Calculated properties

| formula | space group | method | lattice constant a [Å] | experimental value |
|---|---|---|---|---|
| cubic sodium bromate (NaBrO₃) | No. 198 | revPBE | 7.031 | a = 6.69 Å (NaClO3 type) |